Computed values

Crystal & System & Theory & Remark & log10(k$_{f}$/s⁻¹) at 200 °C & log10(k$_{f}$/s⁻¹) at 300 °C & log10(k$_{f}$/s⁻¹) at 400 °C \\
\hline
the reaction RhCl(CO)2* → RhCl(CO)* + CO* on Rh(211) precovered with 7.5 NH per nm² & 1.07 nm² cell & harmonic transition-state theory on rev-vdW-DF2 & this method missed its lab check on clean surfaces' barriers; the layer rearranges into a higher form than its reference, and a lower one may exist; an adsorbed state may be short-lived; may be too fast, as any rise to the separated fragments isn't counted & 11.4 & 11.7 & 11.9 \\